Calculated properties

## Cu2SiSe3 (space group Cc)
r2SCAN+rVV10 results
theoretical density: 5.32 g/cm3
formation energy with respect to competing phases: 17 meV atom⁻¹
atomisation energy per atom: 3.87 eV per atom
experimental value: density = 5.237 g/cm³ (β, monoclinic, X-ray density)

## Cs2MnI6 (space group Fm-3m)
DFT-PBE results
heat of formation: -0.88 eV per atom

## FeGaF6 (space group Imma)
PBE+U results
heat of formation: -2.78 eV per atom

## TaNi6In (space group P4/mmm)
DFT-r2SCAN results
bulk modulus K: 204 GPa

## Ni7Cu3Te2 (space group P-4m2)
DFT-PBE results
heat of formation: -0.04 eV per atom

## epsilon-Co (space group P4_132)
DFT-r2SCAN results
theoretical density: 8.97 g/cm3
formation energy with respect to competing phases: 60 meV atom⁻¹
atomisation energy per atom: 4.67 eV per atom
total DOS at the Fermi energy: 0.71 per eV per atom
experimental value: Co (P63/mmc): cohesive energy = 424 kJ/mol (enthalpy of sublimation); Co (α, hcp, P63/mmc): density = 8.9 g/cm³ (293 K)

## EuAg4Al (space group P-6m2)
DFT-r2SCAN results
mean atomic volume: 20.9 A^3/atom

## Tl5Fe3O7 (space group P1)
DFT-r2SCAN results
mean atomic volume: 19.9 A^3/atom

## MgSnTeO6 (space group P312)
DFT-r2SCAN results
theoretical density: 5.76 g/cm3
formation energy with respect to competing phases: 73 meV atom⁻¹
atomisation energy per atom: 4.45 eV per atom

## YIrGa2 (space group Cmcm)
DFT-r2SCAN results
heat of formation: -0.83 eV per atom

## Sn5GeAs4 (space group P3m1)
DFT-r2SCAN results
net magnetic moment μ: 0.00 μB per atom

## K3Ca2Y3Se8 (space group Pm)
DFT-HSE06 results
theoretical E_g: 2.12 eV